rev-vdW-DF2 predicts that AlH(CH3) adsorbed on Al/Cu-terminated θ-CuAl2(101) has a smallest bond length between Al of the adsorbate and Cu of the surface of 2.39 Å, a shortest Al(adsorbate)–Al(surface) bond length of 2.80 Å, a smallest bond length between H of the adsorbate and Al of the surface of 1.79 Å, an Al-C bond length of the adsorbed species of 1.96 Å, a C-H bond length of the adsorbed species of 1.10 Å and an Al-H bond length of the adsorbed species of 1.72 Å. DFT-PBEsol gives the band of the C-C stretch of CH bonded to two C and Mo (mixed with the bend of CH bonded to two C and two Mo; the 3rd highest in wavenumber of 3 such; one mode per cell) at the reacting site after the step C5H5* → C5H4* + H* (earlier: Cp is adsorbed alone) on uncovered (110) face of molybdenum (1.1 nm² surface cell) (remark: the product may have lower forms) a mean length of the bonds involved in the stretch of 1.438 Å. r2SCAN+rVV10 predicts that a 2-atom silver nucleus on the surface of monolayer MoSe2 (energetically preferred 3D or upright adsorption geometry) has a shortest Ag-Ag distance in the cluster of 2.54 Å, a minimum distance to surface Se atoms of 2.63 Å, a q_B(cluster) of 0.05 e, a total Hirshfeld spin moment of the cluster of 0.0 μ_B and an adhesion energy of the cluster to the support, without cluster relaxation energy (positive = attractive) of 0.84 eV. DD-PBE0 on HSE06 geometries predicts that a hafnium-for-silicon substitution paired with a germanium-for-silicon substitution in α-quartz SiO2 (space group P3_221) (charge -1, spin 1/2, about C1 symmetry, nucleus: O with 1 Si at 1.59 Å and 1 Ge at 1.83 Å, 1.83 Å from the atom with the most spin) (remark: a lower, rearranged state exists) has an isotropic ¹⁷O hyperfine constant A_iso of -144 MHz, an A_dip(¹⁷O) (A∥ = A_iso + 2A_dip) of -20.0 MHz, a C_Q(¹⁷O) of -4.67 MHz and a Voronoi atomic spin population ρ of 0.128 electrons. HSE06 ΔSCF on r2SCAN+rVV10 geometries gives a surface O atom (bonded to 3 Zr, and to Si of the adsorbate; 1.0 Å below the adsorbate-free surface's top heavy atom) beside intact adsorbed SiH2Cl2 on hydroxylated monoclinic ZrO2(-111) surface (4.5 bridging OH/nm²) (coverage = 0.75/nm2) (remark: its lab check passed, but had no case like this; at best metastable, as a reacted form is lower; a bond of the surface opens) an E_B(O 1s) (adsorbate-free surface E_vac = 0, calibrated to one experimental line) of 535.13 eV and an O 1s CLS relative to the substrate component of 0.49 eV. harmonic transition-state theory on RPBE//rev-vdW-DF2 gives cyclo[CH(O)CHCHCH2CHCH]_ad + O_ad → cyclo[CH(O)CHCHCHCHCH]_ad + OH_ad on the (100) surface of Rh (remark: a lower minimum than the products' lies just after the saddle) a base-10 logarithm of the per-site reverse rate constant in s⁻¹ at 300 °C and unit coverages of 1.0. TASK on r2SCAN geometries gives ZnSe (F-43m) with Na on 1.56% of the Zn sites (3.4×10²⁰ cm⁻³) (periodic array of neutral dopants, at the undoped r2SCAN lattice, no spin-orbit coupling) (remark: not checked against measurements) a doping-induced valence band edge shift (aligned at the host cores) of 0.051 eV, an unfolded weight at the valence band edge E_v of 91 %, a Na-projected weight of the valence-band edge of 0.1 %, a doping-induced conduction band edge shift (aligned at the host cores) of 0.046 eV, a Bloch spectral weight of the CB edge of 97 % and a Na contribution to the conduction band minimum of 0.0 %. harmonic transition-state theory on r2SCAN+rVV10//rev-vdW-DF2 gives the reaction SiH3N(CH3)2* → SiH2N(CH3)2* + H* on Si-terminated tetragonal MoSi2(112) precovered with 8.1 CO per nm² (1.24 nm² cell) (remark: the same calculation in rev-vdW-DF2 missed its lab check on clean surfaces' barriers; the surface itself rearranges; the layer rearranges into a lower form than its reference; the layer has a lower arrangement that the search missed; counts from the reactant's rearranged layer; the top may be too high, as its layer is in a higher form than the reactant's; may include a further rebuilding of the surface; only an estimate, as no saddle converged; may be too fast, as any rise to the separated fragments isn't counted) a log10 of the rate constant of the forward reaction in s⁻¹ at 200 °C of 1.1, a log10 of the rate constant of the forward reaction in s⁻¹ at 300 °C of 3.1 and a log10 of the rate constant of the forward reaction in s⁻¹ at 400 °C of 4.5. rev-vdW-DF2 predicts that an ordered monolayer of the carboxylic acid C13H23F3O2 (R-COOH → RCOO* + H*, R = 12,12,12-trifluorododecyl, H* on a surface anion) on pristine GaN(10-10) (4.06 molecules/nm², 2 per cell) (remark: this kind of calculation missed its lab check; such changes were mostly too negative) has a coating-induced work function change Δφ from the vacuum level shift under flat-band conditions of 0.21 eV. PBEsol on r2SCAN+rVV10 geometries gives a shorted capacitor of wurtzite AlN (0001) between Pt(111) electrodes (8 cation planes thick, fcc Pt strained to fit the film, abrupt single-domain model, with 2/3 N added for each outermost cation at its top interface, at the top electrode) (remark: the same calculation in r2SCAN+rVV10 missed its lab check; an electrode reconstructed; includes any change in the interface's bonding) a ΔΦ_B for electrons (P away from electrode − P toward electrode) of 0.49 eV. r2SCAN+rVV10 gives the etch step *La + *OH + HCl(g) → *La-Cl + H2O(g) (HCl turning OH into H2O) on hydroxylated hexagonal La2O3(0001), with 10.0 OH per nm² (1.20 nm² cell) (remark: not checked against measurements; a higher saddle may lie on the way; includes a rearrangement after desorption; no saddle was found; the surface has many forms, and lower ones may exist; the surface is metastable, as it has a lower form) a largest forward energy span between any two states of the reaction profile, including desorption of 0.38 eV. HSE06-D3(BJ)//r2SCAN+rVV10 predicts that the reaction Cu* + Br* + 2 pyridine(g) → Cu vacancy + CuBr(py)2(g) (py = pyridine) at a top Cu atom (originally bonded to 3 Br) on CuBr(110) (1.78 nm² supercell) (remark: not checked against measurements; the whole slab distorted, so it may not be the real surface) has a ΔE_overall per atom removed of 0.83 eV. HSE06-D3(BJ)//r2SCAN+rVV10 predicts that the etch step *Al + *NH2 + HF(g) + NH3(g) → *Al-F + NH3(g) + NH3(g) (HF turning NH2 into NH3, with NH3 as the proton's relay) on AlN(10-10), with one NH2 on each top Al and one H on each top N (0.93 nm² cell) (remark: not checked against measurements; a barrierless path may exist; a higher saddle may lie on the way; the saddle covers only a later part of the step; the saddle covers only part of the step) has a reverse barrier from the adsorbed products of 0.39 eV. DD-PBE0 on HSE06 geometries gives Ti on Ga's site in zinc-blende GaP (space group F-43m) (charge -1, spin 1, about Td symmetry, nucleus: P with 4 Ga at 2.35 to 2.36 Å, 5.97 Å from the atom with the most spin, mean of 12 alike) (remark: the isotropic part lacks core polarization) an isotropic component of the phosphorus-31 hyperfine tensor of 3.90 MHz and an axial hyperfine parameter b of phosphorus-31 (with A∥ = a + 2b) of 0.44 MHz. HSE06+D3(BJ) gives interstitial H near the interface of amorphous HfO2 on monolayer WSe2 (5.6 Å into the amorphous HfO2 from interface 2, bonded to 1 O at charge +1, bonded to 3 Hf at charge -1) (remark: one site in one model; one charge is only metastable; this method missed its lab check; includes rebonding) a 1D configuration coordinate offset ΔQ, charge states +1/0 of 13.3 amu^½ Å. LAK on r2SCAN geometries gives a Zn atom (bonded to 4 O; to 5 O without the defect; 2.45 Å from the defect) at an O vacancy with one H 4.2 Å away (charge -1; as H on metal; the missing O was bonded to 1 In and 3 Zn; the metals nearest to the vacant site are Ga at 1.5 Å, In at 1.8 Å, Zn at 2.5 Å, Zn at 2.6 Å and Zn at 3.3 Å) in amorphous In-Ga-Zn-O (In:Ga:Zn = 1:1:4) (remark: such values missed their lab check; a learned potential made the glass; metals trap two of the electrons, and in HSE06 such forms are almost never as stable as charge +1) a ⁶⁷Zn quadrupolar coupling constant C_Q of 29.6 MHz.